crystal, case, functional, Pd 3d5/2 core-level binding energy relative to E_F (calibrated against one experimental peak) [eV], Pd 3d5/2 relative binding energy (substrate line set to zero) [eV]
adsorbate-free Pd(111), "surface Pd atom (bonded to 9 Pd, and to O of the adsorbate; 0.1 Å above the adsorbate-free surface's top heavy atom) beside intact adsorbed MeOH, surface concentration Γ = 0.95 nm⁻²", PBEsol ΔSCF on r2SCAN+rVV10 geometries, 334.96, -0.13